K2SnAs2S6 (P-3, No. 147) was studied in r²SCAN+rVV10, where its density equals 3.23 g/cm³, its energy above competing phases equals -30 meV/atom and its cohesive energy equals 3.45 eV/atom. In the lab, K2SnAs2S6 (phase not stated) shows a density of 3.18 g/cm³ (calculated from X-ray cell).

a (11-23)-oriented Th2TiAl3 surface (R-3m, No. 166) was studied in DFT (r2SCAN), where its work function equals 3.63 eV.